Computed values

1. TaV₂O₆ (tantalum vanadium oxide) [No. 1]: Boltzmann equation in the hybrid HSE06 relative coherence contribution to the lattice thermal conductivity at 300 K (HSE06) 3.00 %, mean fractional phonon linewidth ⟨Γ/ω⟩ at T = 300 K from HSE06 1.6 %
2. Ba3 La1 Lu2 O9 Sc1 [No. 107]: Boltzmann equation in the hybrid HSE06 relative coherence contribution to the lattice thermal conductivity at 300 K (HSE06) 22 %, ratio of κ_L along the most conductive direction to that along the least conductive at 300 K (Boltzmann transport, HSE06) 2.04, κ_L along the lowest-κ direction at 300 K (HSE06, BTE) 1.21 W/m·K, mean fractional phonon linewidth ⟨Γ/ω⟩ at T = 300 K from HSE06 4.7 %, average κ_L at 300 K (HSE06, BTE) 2.06 W/m·K
3. Mg₃V₂O₈ (magnesium orthovanadate) [No. 166]: Boltzmann equation in the hybrid HSE06 relative coherence contribution to the lattice thermal conductivity at 300 K (HSE06) 7.00 %, ratio of κ_L along the most conductive direction to that along the least conductive at 300 K (Boltzmann transport, HSE06) 1.29, κ_L along the lowest-κ direction at 300 K (HSE06, BTE) 6.52 W/m·K, mean fractional phonon linewidth ⟨Γ/ω⟩ at T = 300 K from HSE06 1.9 %, average κ_L at 300 K (HSE06, BTE) 7.14 W/m·K
4. Bi2 F9 O6 Y5 [No. 39]: Boltzmann equation in the hybrid HSE06 relative coherence contribution to the lattice thermal conductivity at 300 K (HSE06) 56 %, mean fractional phonon linewidth ⟨Γ/ω⟩ at T = 300 K from HSE06 7.0 %, average κ_L at 300 K (HSE06, BTE) 1.30 W/m·K
5. Cu1 O4 Pb1 Si1 Tl1 [No. 7]: Boltzmann equation in the hybrid HSE06 (remark: relaxed again to a c axis 6% longer than its try's) relative coherence contribution to the lattice thermal conductivity at 300 K (HSE06) 52 %, ratio of κ_L along the most conductive direction to that along the least conductive at 300 K (Boltzmann transport, HSE06) 1.84, κ_L along the lowest-κ direction at 300 K (HSE06, BTE) 0.31 W/m·K, mean fractional phonon linewidth ⟨Γ/ω⟩ at T = 300 K from HSE06 7.0 %, average κ_L at 300 K (HSE06, BTE) 0.47 W/m·K
6. Na₃Au₅S₄ (sodium gold sulfide) [No. 166]: Boltzmann equation in the hybrid HSE06 relative coherence contribution to the lattice thermal conductivity at 300 K (HSE06) 16 %, ratio of κ_L along the most conductive direction to that along the least conductive at 300 K (Boltzmann transport, HSE06) 2.50, κ_L along the lowest-κ direction at 300 K (HSE06, BTE) 0.76 W/m·K, mean fractional phonon linewidth ⟨Γ/ω⟩ at T = 300 K from HSE06 4.3 %, average κ_L at 300 K (HSE06, BTE) 1.14 W/m·K
7. Al6 Br1 F1 Na4 O24 Si6 Tl4 [No. 146]: Boltzmann equation in the hybrid HSE06 relative coherence contribution to the lattice thermal conductivity at 300 K (HSE06) 47 %, ratio of κ_L along the most conductive direction to that along the least conductive at 300 K (Boltzmann transport, HSE06) 1.02, κ_L along the lowest-κ direction at 300 K (HSE06, BTE) 1.26 W/m·K, mean fractional phonon linewidth ⟨Γ/ω⟩ at T = 300 K from HSE06 5.2 %, average κ_L at 300 K (HSE06, BTE) 1.28 W/m·K